First-principles data

* Si/Ti-terminated TiSi(210) with O in a subsurface interstitial position, axes b < c < a, the most weakly bound atom of an adsorbed layer of 5.1 O atoms/nm² (5 per cell), with the others left on the surface, most stable site up to 2.15 Å deep: r2SCAN+rVV10 on rescaled rev-vdW-DF2 geometries (remark: the same calculation in rev-vdW-DF2 missed its lab check on pure metals) ΔE vs. O(ads) 1.40 eV
* gaseous Ti(GeH3)(NMe2)3⁻, doublet, anion of: tris(dimethylamido)(germyl)titanium: ωB97X-D3(BJ) lowest integrated Hirshfeld spin density on a dimethylamido (NMe2) ligand 0.02, maximum Hirshfeld spin population on a single dimethylamido ligand 0.03
* HfF4(100) with an extra HfF4 formula unit, reaction Hf* + 4 F* + 4 SiH4(g) → HfH4(g) + 4 SiH3F(g) at the added Hf atom (originally bonded to 6 F), cell area 1.52 nm²: HSE06-D3(BJ)//r2SCAN+rVV10 (remark: r2SCAN+rVV10 missed its lab check on which materials etch) overall energy of reaction per atom etched 6.50 eV
* transfer of one hydrogen atom from adsorbed AlH(N(CH3)3) to the Al/Ru-terminated RuAl(110) surface (leaving adsorbed Al(N(CH3)3)): optB88-vdW//rev-vdW-DF2 (remark: this method puts whole depositions too far uphill) reaction energy for separately adsorbed reactants and products 0.04 eV
* 4H-SiC with SiO2 films on its polar faces, C atom (bonded to 3 Si at 1.79 to 1.80 Å; 2.3 Å from the defect's centre; 1.0 Å into the 4H-SiC from the interface at the Si face (0001) of 4H-SiC) at a Si vacancy with added 3 H (charge -1; 3.4 Å into the 4H-SiC from the interface at the Si face (0001) of 4H-SiC) in a stack: HSE06 ΔSCF (remark: atoms' shifts narrowly missed their lab check; one small model of the interface) C 1s core-level shift relative to the mean binding energy inside defect-free 4H-SiC -1.90 eV
* an intermediate of the gas-phase reaction Ru(EtCp)(dmpd) + Si(NH2)4 → Ru(dmpd)(NH2) + Si(NH2)3(cyclo[C(CH2CH3)CHCHCHCH]), singlet, with both the old and the new bonds; second reactant: a molecular model of an amino group; surface modeled: silicon nitride; dmpd: 2,4-dimethylpentadienyl: PBE0-D3(BJ)//ωB97X-D3(BJ) (remark: not checked against measurements) ΔH_298 with respect to the isolated reactants 153.5 kJ mol⁻¹
* ZnSe (F-43m) with 6.25% of the Se atoms replaced by Sb (1.4×10²¹ cm⁻³), periodically repeated neutral dopants, lattice constants fixed at the undoped r2SCAN values, no SOC: HSE06 on r2SCAN geometries (remark: not checked against measurements; its carriers are neither clearly free nor bound; the valence band edge is ill-defined) ΔE_VBM (doped − undoped, lowest sublevel, minority spin) -0.335 eV, spectral weight of the lowest-energy component of the split valence band maximum in the minority-spin channel 45 %, ΔE on doping, 2nd-lowest split VBM level (minority spin) 0.749 eV, VBM spectral weight in the second lowest of its split levels (minority spin) 51 %
* CuZn (Pm-3m), pure shear stress on the (110) plane in the [1-11] direction: r2SCAN separation of the neighboring copper atoms pulled apart most when sheared to 6.1% strain 3.049 Å, separation of the neighboring copper atoms pulled apart most when sheared to 7% strain 3.071 Å